DFT results

PBEsol (partly with r2SCAN force constants) + T-matrix and Boltzmann transport gives Fe_Si in 4H-SiC (4H, Si(h) site, charge state -1, 5 unpaired electrons, free-carrier scattering neglected, directionally averaged) (remark: the same calculation in r2SCAN missed its lab check on dopants that give free carriers; the defect's scattering is probably a little low; leaves out scattering by the defect's spin or reorientation) a lattice thermal conductivity at 300 K (1e17 defects/cm³) of 424 W/(m K), a lattice thermal conductivity at 300 K (1e18 defects/cm³) of 415 W/(m K), a lattice thermal conductivity at 300 K (1e19 defects/cm³) of 358 W/(m K), a lattice thermal conductivity at 300 K (1e20 defects/cm³) of 217 W/(m K) and a lattice thermal conductivity at 300 K (1e21 defects/cm³) of 100 W/(m K).